We ran ωB97M-V/C-PCM//B3LYP-D4 on the aqueous Ge–Si oxidation reaction between H2O2 and the Ge(SiH3)(OH)2–SiH3 molecular cluster model of SiGe (6 more waters included explicitly, 1 mol dm⁻³ etchant, oxidation proceeds stepwise) (remark: this method missed its lab check; the change with temperature is unreliable; ωB97M-V's barriers for Ge and SiGe are far above those from measured etch rates) and found that its common logarithm of the transition-state theory (TST) rate per bond per second in 1 molar etchant at 80 °C is -2.4. When the aqueous Ge–S oxidation reaction between H2O2 and the GeH2(OH)–SGeH3 molecular cluster model of GeS2 (3 more waters included explicitly, 1 mol dm⁻³ etchant, oxidation proceeds stepwise) is calculated with r²SCAN-D4/SMD//B3LYP-D4 (remark: this method missed its lab check; B3LYP-D4 and ωB97M-V disagree, so the saddle may be misplaced), the common logarithm of the transition-state theory (TST) rate per bond per second in 1 molar etchant at 25 °C is -2.1. We ran r²SCAN-D4/SMD//B3LYP-D4 on the aqueous cleavage of the Zr-N bond of Zr(OH)3-NHZr(OH)3 (a cluster model of the oxidised surface of a nitride of Zr) by HF (3 further explicit waters, etchant at 1 mol/L, a path on which the metal first binds the new group) (remark: this method missed its lab check; the metal has fewer neighbors than in many solids, so may react far more easily than its film; the metal may hold too few waters; ωB97M-V's barriers on metals are below measured ones; forms with a further bridge, which can be much lower, were left out) and found that its common logarithm of the transition-state theory (TST) rate per bond per second in 1 molar etchant at 25 °C is 4.1. We ran PBE0-D3(BJ)/SMD//B3LYP-D4 on F⁻-induced Si–Ge bond scission in the SiGe model cluster Si(GeH3)(OH)2-GeH3 in water (extra explicit waters: 4, etchant: 1 M, mechanism: associative) (remark: this method missed its lab check; the change with temperature is unreliable; ωB97M-V's barriers for Ge and SiGe are far above those from measured etch rates) and found that its common logarithm of the transition-state theory (TST) rate per bond per second in 1 molar etchant at 80 °C is 5.9.